Crystal & Symmetry & Case & Theory & Remark & Result \\
\hline
CoNiCu & P4mm, #99 & - & MACE-MPA-0 (machine-learned potential) & - & bulk modulus B0 183 GPa \\
La2Mo2C3 & C2/m, #12 & (010) facet, d_slab = 6.9 Å & r2SCAN & - & work function Φ 2.8 eV \\
MgZrO3 & R-3 & (11-20) surface, 8.0 Å film & OFR2 & - & conduction band minimum below the vacuum level 2.6 eV \\
ZrNbAlC & P6_3mc, #186 & - & HSE06 & - & density of states N(E) averaged over approximately EF ± 0.4 eV 0.263 states/eV per atom \\
Ga8P7As & Fmm2 & Se substituting for P (site 3 of 3), 1 in 14 & r2SCAN & doubtful & substitution energy 0.9 eV \\
RuRh2Pt & I4/mmm, #139 & - & r2SCAN & - & calculated band gap Eg 0.0 eV \\
Ca2AgGa3Al4 & C222 & Hg substituting for Ga (4-fold site), 1 in 9 & PBEsol & doubtful: it relaxed to a cell whose proportions differ from the given one's by over 8% & density of states N(E) averaged over approximately EF ± 0.4 eV 0.304 states/eV per atom \\
ordered InP0.5As0.5 & Pca2_1, #29 & (100) facet, d_slab = 7.3 Å & PBEsol & - & calculated Eg (direct) 1.320 eV \\
ordered Hf0.6Ti0.4C & Immm, #71 & (010) facet, d_slab = 6.8 Å & r2SCAN & - & mean nearest-neighbour (NN) spacing 2.206 Å; z_max − z_min of the slab's atomic positions 4.591 Å; shortest interatomic contact 2.105 Å \\
AlSb & P4_2/mnm, #136 & neutral He in an interstitial position, 32-atom supercell, Al-rich conditions & MACE-MPA-0+D3(BJ) (machine-learned potential) & - & formation energy 0.1 eV \\
ZrW13B14 & C2 & - & BEEF-vdW & - & density of states N(E) averaged over approximately EF ± 0.4 eV 0.374 states/eV per atom \\
Hf6ZrNbN8 & C2, #5 & - & PET-OMat-S (machine-learned potential) & - & vt (polycrystal) 3.255 km/s; Debye temperature from elastic constants 476.5 K \\
1T-SnS2 & - & 2D sheet, 3 ML & PBEsol+D3(BJ) & - & orientationally averaged effective hole mass (harmonic average) 0.664 m_e \\
NbO & Pm-3m, #221 & Mg atom occupying a Nb lattice site, on 1 of 12 sublattice sites & r2SCAN+rVV10 & - & substitution energy 0.3 eV \\
Hf4Ti3C2N5 & R3m & P substituting for N (site 2 of 5), 20% P & HSE06 & - & density of states N(E) averaged over approximately EF ± 0.4 eV 0.255 states/eV per atom \\
LaIr2GeSi & I4mm, #107 & neutral vacancy on the Ge sublattice, 25-atom supercell, elemental reference states & r2SCAN+SOC & doubtful: it includes the strain energy of another functional's geometry & formation energy 2.7 eV \\
Sc6RuP2 & P-62m, #189 & - & MACE-MPA-0 (machine-learned potential) & without LO-TO splitting & highest Γ-point phonon frequency 245 1/cm \\
Pt8Ag & I4/mmm, #139 & neutral vacancy on the Pt sublattice (next to 2 Ag and 8 Pt), periodic cell with 27 atoms & PBEsol & - & density of states N(E) averaged over approximately EF ± 0.4 eV 1.035 states/eV per atom \\
MgHN & Ama2, #40 & (110) facet, d_slab = 5.3 Å & r2SCAN & - & ionization energy 4.6 eV \\
ordered ZnS0.5Se0.25Te0.25 & P-4m2, #115 & - & HSE06 & - & a-axis length 4.022 Å; c 11.30 Å \\
ordered Hg0.2Zn0.8S0.2Se0.8 & R3m, #160 & As atom occupying a Se lattice site (site 1 of 4), on 1 of 12 sublattice sites & r2SCAN & - & a-axis length 4.009 Å; c 50.10 Å; avg. dopant–NN distance (4 neighbors) 2.390 Å; lattice volume change on a per-atom basis -0.215 % \\
ordered In0.5Ga0.5P0.5Sb0.5 & P3m1, #156 & (11-20) facet, d_slab = 8.4 Å & LDA & - & ionization energy 5.0 eV \\
SrCa2Zn2 & Cmmm, #65 & (100) facet, d_slab = 8.8 Å & HSE06 & doubtful: it includes the strain energy of another functional's geometry & surface energy σ 0.6 J/m^2 \\
Au5BiS4 & P-1, #2 & P atom occupying a S lattice site (2-fold site), on 1 of 12 sublattice sites & PBEsol & - & density of states N(E) averaged over approximately EF ± 0.4 eV 0.232 states/eV per atom \\